Computed values

According to PET-OMat-S (machine-learned potential), monoclinic ordered Ta0.5Nb0.5As in Pc has a formation energy of -0.59 eV per atom.